When Ba2B6O11 (Pm) is calculated with r2SCAN, the formation energy from the elements is -2.8 eV per atom.
We ran r²SCAN+rVV10 on CaBe2Ge2-type SrPd2Sb2 and found that its net magnetic moment μ is 0.0 μB per atom.
When BaLu2ZnO5 (Pnma) (compare: mixture) is calculated with PBEsol, the volume V from the PBE functional revised for solids (PBEsol) is 13.05 Å3/atom and the E_f (PBEsol) is -2.939 eV per atom.
When szomolnokite (FeSO4·H2O) (C2/c) is calculated with r²SCAN+U, the calculated smallest direct gap is 3.67 eV.
When Rb2InAsCl6 (Fm-3m) is calculated with HSE06, the calculated smallest direct gap is 0.22 eV.
We ran r2SCAN on Mg2Ru3Ir2Si3 (R-3m) and found that its rigidity modulus is 122 GPa and its Young's modulus of elasticity is 311 GPa.
When Sr3Fe2O5I2 (I4/mmm) is calculated with r²SCAN+U, the net magnetic moment μ is 0.0 μB per atom.
We ran r2SCAN on ScW3Re2B4 (P42/mmc) and found that its rigidity modulus is 187 GPa and its Young's modulus of elasticity is 469 GPa.
We ran HSE06 on AgScP2Se6 (P-31c) and found that its calculated energy band gap is 2.4 eV.
We ran r2SCAN on LiBa2Cd (Fm-3m) and found that its crystallographic density Dx is 4.10 g/cm3, its energy relative to competing phases is 31 meV per atom, its cohesive energy (E_coh) is 1.85 eV per atom and its DOS at the Fermi level is 1.07 per eV per atom.
When Ba2LuCuO4 (P4/mmm) is calculated with r2SCAN, the formation energy from the elements is -2.7 eV per atom.
We ran r2SCAN on Mg2HgF6 (C2/m) and found that its ε_elec from r2SCAN is 2.27.